First-principles data

crystal & symmetry & system & theory & result \\
\hline
tetragonal ZrNi$_{2}$Si$_{2}$ & I4/mmm & - & r²SCAN & ρ$_{ab}$ (phonon-limited, 300 K) 16.01 uOhm cm; c-axis electron-phonon resistivity at 300 K 8.677 uOhm cm; λ$_{ep}$ 0.299; mean free path l$_{e}$ of conduction electrons at 300 K 8.544 nm \\
LaAlTe2 & Pm & -3.6% uniaxial strain along [001], other dimensions held & DFT-LDA & energy relative to the unstrained structure 15.21 meV atom⁻¹; σ$_{uniaxial}$ (tensile > 0) -5.082 GPa \\
TiVMoSnS8 & P2/m & - & r2SCAN+rVV10 & electronic density of states near the Fermi level (within about 0.4 eV) 0.400 states/eV per atom; degree of spin polarisation around E$_{F}$ 66.10 %; maximum spin magnetic moment on a single atom 1.324 μ_B \\
trigonal CsSnSb & P3m1 & - & r²SCAN & theoretical E$_{g}$ 0.4 eV \\